DFT results

According to DFT-HSE06, the point defect Ta$_{\mathrm{i}}$ in elemental silicon (Si) (charge +1, spin 1, about C3v symmetry, nucleus: Si with 4 Si at 2.34 to 2.35 Å, 4.54 Å from the atom with the most spin, mean of 6 alike) (remark: the ground state is unsure; sensitive to the k-mesh; the isotropic part lacks core polarization) has an isotropic hyperfine interaction with the ²⁹Si nucleus of -5.23 MHz and a silicon-29 dipolar hyperfine coupling constant (A∥ − A$_{iso}$)/2 of -0.14 MHz.
According to r2SCAN on HSE06 geometries, O$_{\mathrm{C}}$-v$_{\mathrm{Si}}$ in zinc-blende carborundum (3C polytype, charge 0, spin 1, about C3v symmetry, nucleus: Si with 4 C at 1.83 to 1.91 Å, 1.83 Å from the atom with the most spin, mean of 6 alike) (remark: the isotropic part lacks core polarization) has an isotropic hyperfine interaction with the ²⁹Si nucleus of 10.6 MHz and a silicon-29 dipolar hyperfine coupling constant (A∥ − A$_{iso}$)/2 of -0.48 MHz.